DFT results

r2SCAN+rVV10 gives the etch step (*O)2SiCl2 + HF(g) → (*O)SiCl2F + *OH (HF breaking the Si-O back bond; once the site has reacted with 1 HCl) on amorphous SiO2 with 4.1 OH per nm² (at the Si that starts bonded to O at 1.60, O at 1.61, Cl at 2.02 and Cl at 2.04 Å, whose 1.61 Å bond breaks, 1.45 nm² cell) (remark: one patch of a glass that a learned potential made; one site of one small amorphous model; the surface is metastable, as it has a lower form) a highest occupied level of the slab relative to the vacuum level before reaction of -7.97 eV, a LUMO level of the slab before the etch step (E_vac = 0) of -1.63 eV and an outward dipole moment of the cell at the TS relative to the unreacted surface of -0.03 e Å.